Within binary-encounter-Bethe (BEB) theory on Hartree-Fock orbitals with an ωB97M-V threshold, gaseous SnH2Me (name: dihydrido(methyl)tin) (remark: not checked against measurements) is found to have a peak total electron-impact ionisation cross-section of 8.20 Å² and a position of the maximum in the electron ionisation cross-section of 58 eV.

gaseous InMe3 (name: trimethylindium (TMIn)) was studied in binary-encounter-Bethe (BEB) theory on Hartree-Fock orbitals with an ωB97M-V threshold (remark: not checked against measurements), where its peak total electron-impact ionisation cross-section equals 13.6 Å² and its position of the maximum in the electron ionisation cross-section equals 72 eV.

gaseous Pd(allyl)2 (name: bis(allyl)palladium) was studied in binary-encounter-Bethe (BEB) theory on Hartree-Fock orbitals with an ωB97M-V threshold (remark: not checked against measurements; Hartree-Fock's electronic state may differ from DFT's), where its peak total electron-impact ionisation cross-section equals 20.0 Å² and its position of the maximum in the electron ionisation cross-section equals 76 eV.

Within binary-encounter-Bethe (BEB) theory on Hartree-Fock orbitals with an ωB97M-V threshold, gaseous Te(SiMe3) (name: (trimethylsilyl)tellurium) (remark: not checked against measurements) is found to have a peak total electron-impact ionisation cross-section of 17.2 Å² and a position of the maximum in the electron ionisation cross-section of 62 eV.

gaseous SiH3(NEt2) (name: (diethylamino)silane) was studied in binary-encounter-Bethe (BEB) theory on Hartree-Fock orbitals with an ωB97M-V threshold (remark: not checked against measurements), where its peak total electron-impact ionisation cross-section equals 16.9 Å² and its position of the maximum in the electron ionisation cross-section equals 73 eV.

Within binary-encounter-Bethe (BEB) theory on Hartree-Fock orbitals with an ωB97M-V threshold, gaseous SiEtCl2 (name: dichloro(ethyl)silicon) (remark: not checked against measurements) is found to have a peak total electron-impact ionisation cross-section of 14.4 Å² and a position of the maximum in the electron ionisation cross-section of 70 eV.

Within binary-encounter-Bethe (BEB) theory on Hartree-Fock orbitals with an ωB97M-V threshold, gaseous OsO2 (name: osmium dioxide) (remark: not checked against measurements; Hartree-Fock's electronic state may differ from DFT's) is found to have a peak total electron-impact ionisation cross-section of 6.95 Å² and a position of the maximum in the electron ionisation cross-section of 92 eV.

gaseous ScCl2I (name: dichloroiodoscandium) was studied in binary-encounter-Bethe (BEB) theory on Hartree-Fock orbitals with an ωB97M-V threshold (remark: not checked against measurements; Hartree-Fock's electronic state may differ from DFT's), where its peak total electron-impact ionisation cross-section equals 14.2 Å² and its position of the maximum in the electron ionisation cross-section equals 64 eV.

gaseous GeMe (name: methylgermanium) was studied in binary-encounter-Bethe (BEB) theory on Hartree-Fock orbitals with an ωB97M-V threshold (remark: not checked against measurements), where its peak total electron-impact ionisation cross-section equals 7.52 Å² and its position of the maximum in the electron ionisation cross-section equals 55 eV.

gaseous pyrimidine was studied in binary-encounter-Bethe (BEB) theory on Hartree-Fock orbitals with an ωB97M-V threshold, where its peak total electron-impact ionisation cross-section equals 10.9 Å².

gaseous TiMeF3 (name: trifluoro(methyl)titanium) was studied in binary-encounter-Bethe (BEB) theory on Hartree-Fock orbitals with an ωB97M-V threshold (remark: not checked against measurements; Hartree-Fock's electronic state may differ from DFT's), where its peak total electron-impact ionisation cross-section equals 8.20 Å² and its position of the maximum in the electron ionisation cross-section equals 106 eV.

gaseous CoH(CO)2 (name: dicarbonylhydridocobalt) was studied in binary-encounter-Bethe (BEB) theory on Hartree-Fock orbitals with an ωB97M-V threshold (remark: not checked against measurements; its ionization threshold is unsure; Hartree-Fock's electronic state may differ from DFT's), where its peak total electron-impact ionisation cross-section equals 8.18 Å² and its position of the maximum in the electron ionisation cross-section equals 99 eV.

gaseous IrFCl (name: chlorofluoroiridium) was studied in binary-encounter-Bethe (BEB) theory on Hartree-Fock orbitals with an ωB97M-V threshold (remark: not checked against measurements; Hartree-Fock's electronic state may differ from DFT's), where its peak total electron-impact ionisation cross-section equals 8.40 Å² and its position of the maximum in the electron ionisation cross-section equals 86 eV.

Within binary-encounter-Bethe (BEB) theory on Hartree-Fock orbitals with an ωB97M-V threshold, gaseous MoHCl (name: chlorohydridomolybdenum) (remark: not checked against measurements; Hartree-Fock's electronic state may differ from DFT's) is found to have a peak total electron-impact ionisation cross-section of 9.05 Å² and a position of the maximum in the electron ionisation cross-section of 67 eV.

gaseous GeH(vinyl) (name: hydrido(vinyl)germanium) was studied in binary-encounter-Bethe (BEB) theory on Hartree-Fock orbitals with an ωB97M-V threshold (remark: not checked against measurements), where its peak total electron-impact ionisation cross-section equals 9.25 Å² and its position of the maximum in the electron ionisation cross-section equals 61 eV.

Within binary-encounter-Bethe (BEB) theory on Hartree-Fock orbitals with an ωB97M-V threshold, gaseous BHCl (name: chlorohydridoboron) (remark: not checked against measurements) is found to have a peak total electron-impact ionisation cross-section of 5.52 Å² and a position of the maximum in the electron ionisation cross-section of 68 eV.

gaseous CH2Cl (name: chloromethyl radical) was studied in binary-encounter-Bethe (BEB) theory on Hartree-Fock orbitals with an ωB97M-V threshold, where its peak total electron-impact ionisation cross-section equals 5.88 Å².

Within binary-encounter-Bethe (BEB) theory on Hartree-Fock orbitals with an ωB97M-V threshold, gaseous Mo(NtBu)Cl2 (name: (tert-butylimido)dichloromolybdenum) (remark: not checked against measurements; Hartree-Fock's electronic state may differ from DFT's) is found to have a peak total electron-impact ionisation cross-section of 22.0 Å² and a position of the maximum in the electron ionisation cross-section of 76 eV.

gaseous InMe2(nPr) (name: dimethyl(propyl)indium) was studied in binary-encounter-Bethe (BEB) theory on Hartree-Fock orbitals with an ωB97M-V threshold (remark: not checked against measurements), where its peak total electron-impact ionisation cross-section equals 18.5 Å² and its position of the maximum in the electron ionisation cross-section equals 74 eV.

gaseous Al(tBu)Cl2 (name: (tert-butyl)dichloroaluminium) was studied in binary-encounter-Bethe (BEB) theory on Hartree-Fock orbitals with an ωB97M-V threshold (remark: not checked against measurements), where its peak total electron-impact ionisation cross-section equals 19.1 Å² and its position of the maximum in the electron ionisation cross-section equals 72 eV.

Within binary-encounter-Bethe (BEB) theory on Hartree-Fock orbitals with an ωB97M-V threshold, gaseous Mo(MeCp)(CO)2(NO) (name: dicarbonyl(methylcyclopentadienyl)(nitrosyl)molybdenum) (remark: not checked against measurements; its ionization threshold is unsure; Hartree-Fock's electronic state may differ from DFT's) is found to have a peak total electron-impact ionisation cross-section of 25.7 Å² and a position of the maximum in the electron ionisation cross-section of 82 eV.

Within binary-encounter-Bethe (BEB) theory on Hartree-Fock orbitals with an ωB97M-V threshold, gaseous VO(NH2) (name: amidooxovanadium) (remark: not checked against measurements; its ionization threshold is unsure; Hartree-Fock's electronic state may differ from DFT's) is found to have a peak total electron-impact ionisation cross-section of 7.77 Å² and a position of the maximum in the electron ionisation cross-section of 85 eV.

gaseous BCl2(StBu) (name: (tert-butanethiolato)dichloroborane) was studied in binary-encounter-Bethe (BEB) theory on Hartree-Fock orbitals with an ωB97M-V threshold (remark: not checked against measurements), where its peak total electron-impact ionisation cross-section equals 21.1 Å² and its position of the maximum in the electron ionisation cross-section equals 72 eV.

Within binary-encounter-Bethe (BEB) theory on Hartree-Fock orbitals with an ωB97M-V threshold, gaseous AlMe3(AsH3) (name: (arsine)trimethylaluminium) (remark: not checked against measurements) is found to have a peak total electron-impact ionisation cross-section of 17.8 Å² and a position of the maximum in the electron ionisation cross-section of 65 eV.

gaseous CoI3 (name: cobalt triiodide) was studied in binary-encounter-Bethe (BEB) theory on Hartree-Fock orbitals with an ωB97M-V threshold (remark: not checked against measurements; Hartree-Fock's electronic state may differ from DFT's), where its peak total electron-impact ionisation cross-section equals 17.3 Å² and its position of the maximum in the electron ionisation cross-section equals 58 eV.

Within binary-encounter-Bethe (BEB) theory on Hartree-Fock orbitals with an ωB97M-V threshold, gaseous BaMe (name: methylbarium) (remark: not checked against measurements; too low, as an outer core shell is left out) is found to have a peak total electron-impact ionisation cross-section of 11.0 Å² and a position of the maximum in the electron ionisation cross-section of 36 eV.

Within binary-encounter-Bethe (BEB) theory on Hartree-Fock orbitals with an ωB97M-V threshold, gaseous Mo(cod)(CO)3 (name: tricarbonyl(1,5-cyclooctadiene)molybdenum) (remark: not checked against measurements; Hartree-Fock's electronic state may differ from DFT's) is found to have a peak total electron-impact ionisation cross-section of 31.9 Å² and a position of the maximum in the electron ionisation cross-section of 80 eV.

Within binary-encounter-Bethe (BEB) theory on Hartree-Fock orbitals with an ωB97M-V threshold, gaseous AlH2(tBu) (name: (tert-butyl)dihydridoaluminium) (remark: not checked against measurements) is found to have a peak total electron-impact ionisation cross-section of 14.7 Å² and a position of the maximum in the electron ionisation cross-section of 68 eV.

Within binary-encounter-Bethe (BEB) theory on Hartree-Fock orbitals with an ωB97M-V threshold, gaseous RuI2 (name: ruthenium diiodide) (remark: not checked against measurements; its ionization threshold is unsure; Hartree-Fock's electronic state may differ from DFT's) is found to have a peak total electron-impact ionisation cross-section of 14.9 Å² and a position of the maximum in the electron ionisation cross-section of 56 eV.

gaseous PbCl3 (name: lead trichloride) was studied in binary-encounter-Bethe (BEB) theory on Hartree-Fock orbitals with an ωB97M-V threshold (remark: not checked against measurements; too low, as an outer core shell is left out), where its peak total electron-impact ionisation cross-section equals 12.7 Å² and its position of the maximum in the electron ionisation cross-section equals 67 eV.

gaseous TiCl(NMe2)2 (name: chlorobis(dimethylamido)titanium) was studied in binary-encounter-Bethe (BEB) theory on Hartree-Fock orbitals with an ωB97M-V threshold (remark: not checked against measurements; Hartree-Fock's electronic state may differ from DFT's), where its peak total electron-impact ionisation cross-section equals 21.8 Å² and its position of the maximum in the electron ionisation cross-section equals 76 eV.

gaseous RuH(PF3)2 (name: hydridobis(trifluorophosphine)ruthenium) was studied in binary-encounter-Bethe (BEB) theory on Hartree-Fock orbitals with an ωB97M-V threshold (remark: not checked against measurements; Hartree-Fock's electronic state may differ from DFT's), where its peak total electron-impact ionisation cross-section equals 15.4 Å² and its position of the maximum in the electron ionisation cross-section equals 102 eV.